DFT results

| Formula | Space group | Case | Method | Remark | Result |
|---|---|---|---|---|---|
| clean Si(111)-(2×2) adatom reconstruction | - | reaction GeH3SiH3(g) → GeH3* + SiH3* (dissociative adsorption; GeH3 goes to the Si adatom and SiH3 to the Si rest atom) at an adatom and the nearest rest atom (bare Si and bare Si), surface cell area 1.54 nm² | r2SCAN+rVV10 | - | length of the new Ge-Si bond in the product 2.38 Å; length of the new Si-Si bond in the product 2.35 Å |
| Zn4SeS3 | No. 215 | rhodium substituting for zinc (Rh(Zn)), chemically ordered alloy | DD-RSH-CAM | a charge may not be stable | highest stable charge 2 e |